DFT results

| Formula | System | Functional | Remark | Intrinsic coercive field from the path's steepest slope (forward) [MV/cm] | Intrinsic coercive field from the path's steepest slope (backward) [MV/cm] |
|---|---|---|---|---|---|
| vacancy-compensated La-doped Pca2₁ HfO2, La on 6.25% of cation sites and vacancies on 1.56% of O sites | (111) film at 0% biaxial strain, one quasi-random Hf30La2O63 cell, uniform polarization reversal through the tetragonal structure | DFT-r2SCAN | the same calculation in r2SCAN+rVV10 missed its lab check; the tetragonal structure is distorted; real films switch at far lower fields | 19.2 | 8.9 |
| wurtzite GaN with Ca on 8.33% of the cation sites and Zr on 8.33% of the cation sites | (0001) film at +2% biaxial strain, one quasi-random Ga40Ca4Zr4N48 cell, uniform polarization reversal through the layered hexagonal structure | DFT-r2SCAN | the same calculation in r2SCAN+rVV10 missed its lab check; real films switch at far lower fields | 28.5 | 27.8 |
| vacancy-compensated Mg-doped Pca2₁ ZrO2, Mg on 6.25% of cation sites and vacancies on 3.12% of O sites | (001) film at 0% biaxial strain, one quasi-random Zr30Mg2O62 cell, uniform polarization reversal through the tetragonal structure | DFT-r2SCAN | the same calculation in r2SCAN+rVV10 missed its lab check; the polar phase is strongly distorted; probably an upper bound; real films switch at far lower fields | 7.6 | 6.3 |
| polar Pca2₁ phase of ZrO2 with 6.25 cat.% Mg and 6.25 cat.% W | stress-free, one quasi-random Zr28Mg2W2O64 cell, uniform polarization reversal with oxygen crossing the cation planes, through Pbcm | DFT-r2SCAN | the same calculation in r2SCAN+rVV10 missed its lab check; real films switch at far lower fields | 14.4 | 13.5 |
| polar orthorhombic (Pca21) ZrO2 with Ti on 12.5% of the cation sites | (111) film at 0% biaxial strain, one quasi-random Zr28Ti4O64 cell, uniform polarization reversal with the polar and spacer layers swapping roles | r2SCAN+rVV10 | this method missed its lab check; real films switch at far lower fields | 7.7 | 7.6 |
| wurtzite AlN co-doped with Mg (25% of cation sites) and Sn (25% of cation sites) | stress-free, one quasi-random Al24Mg12Sn12N48 cell, uniform polarization reversal through the layered hexagonal structure | DFT (LDA) | the same calculation in r2SCAN+rVV10 missed its lab check; real films switch at far lower fields | 22.1 | 21.4 |
| vacancy-compensated Ag-doped Pca2₁ HfO2, Ag on 6.25% of cation sites and vacancies on 4.69% of O sites | stress-free, one quasi-random Hf30Ag2O61 cell, uniform polarization reversal through the tetragonal structure | DFT-PBEsol | the same calculation in r2SCAN+rVV10 missed its lab check; the tetragonal structure is no minimum here, so the path may pass by others; real films switch at far lower fields | 11.1 | 6.0 |
| wurtzite Al0.67Sc0.33N with Si on 8.33% of the cation sites and C on 8.33% of the anion sites | stress-free, one quasi-random Al28Sc16Si4C4N44 cell, uniform polarization reversal through the layered hexagonal structure | DFT-PBEsol | the same calculation in r2SCAN+rVV10 missed its lab check; real films switch at far lower fields | 11.7 | 11.1 |